Calculated properties

- self-trapped holes (a peroxide at charge +2) in amorphous In-Zn oxide (In:Zn = 1:5), on atoms within a few Å of an O site at the top of the valence band, originally bonded to Zn at 1.88 Å, Zn at 2.01 Å, Zn at 2.06 Å, Zn at 2.09 Å, Fermi level at the conduction band minimum, against the perfect film: DD-PBE0 (remark: a learned potential made the glass; not checked against measurements, and a related check on crystals missed; one site in one model) charged-state formation energy (q = +2) 2.93 eV
- Ti(cyclo[CCHCHCHCH])Cp adsorbed on Si-terminated TiSi(210) (axes b < c < a): RPBE//rev-vdW-DF2 (remark: the same calculation in rev-vdW-DF2 missed its lab check) E$_{form}$ (ref. Ti(s), CH$_4$(g), H$_2$(g)) 12.02 eV
- interstitial O in amorphous In-Ga-Zn oxide (In:Ga:Zn = 3:1:1), at a site where it rests at charge 0 as a peroxide ion, with O bonded to Zn at 1.96 Å, In at 2.22 Å, In at 2.26 Å, and O bonded to Ga at 2.03 Å, Zn at 2.05 Å, In at 2.59 Å, Fermi level at the conduction band minimum, against ½O2: HISS (remark: a learned potential made the glass; not checked against measurements, and a related check on crystals missed; one site in one model) charged-state formation energy (q = 0) 0.80 eV, charged-state formation energy (q = -2) -1.84 eV
- CH$_3$CNHC on the (0001) surface of ruthenium: r2SCAN+rVV10//rev-vdW-DF2 (remark: the same calculation in rev-vdW-DF2 missed its lab check) formation energy (gas-phase references: CH$_4$, NH$_3$, H$_2$) 3.17 eV
- F_O in low-density a-InGaZnO$_4$ (5.53 g/cm³), O site with Zn–O = 1.96 Å and In–O = 2.05, 2.07 Å before defect formation, E$_F$ = E$_{CBM}$, chemical potentials from ½F$_2$ and ½O$_2$: r2SCAN (remark: a learned potential made the glass; not checked against measurements; one site in one model) charged-state formation energy (q = +1) -1.23 eV
- RhF adsorbed on Rh(111) precovered with 23.8 B per nm², 1.01 nm² cell: rev-vdW-DF2 (remark: this method missed its lab check on clean surfaces; the surface itself rearranges; a bond is so stretched that an adsorbate may be little more than its pieces; the layer rearranges into a lower form than its reference; the layer has a lower arrangement that the search missed) E$_{form}$ (ref. Rh(s), HF(g), H$_2$(g)) -0.92 eV, shift in adsorption energy vs. the clean surface (positive if weaker) -1.95 eV
- Ta(HBr)NBr$_2$* on the N-terminated ε-TaN(10$\bar{1}$1) surface: RPBE//rev-vdW-DF2 (remark: the same calculation in rev-vdW-DF2 missed its lab check; some starts fell apart, so it may be short-lived) ΔE$_f$ [Ta(s), HBr(g), NH$_3$(g), H$_2$(g) reference] -4.05 eV
- oxygen vacancy (V_O) close to the interface between amorphous Al$_2$O$_3$ and amorphous InGaZnO$_4$, at a depth of 1.4 Å in amorphous Al$_2$O$_3$ from interface 2, 3-fold coordinated by Al, E$_F$ = E$_{VBM}$ of a-InGaZnO$_4$, relative to molecular O$_2$: r2SCAN (remark: one site in one model; not checked against measurements) ΔH$_f$ (q = +1) 5.15 eV, ΔH$_f$ (q = 0) 6.88 eV